DFT results

We ran r²SCAN on Cu4SiP (space group R-3m) and found that its enthalpy of formation is 0.0 eV/atom.
We ran LAK on ordered Mg0.25Cd0.75Se0.5Te0.5 (space group Cmm2) (remark: doubtful: it includes the strain energy of another functional's geometry) and found that its enthalpy of formation is -0.8 eV/atom.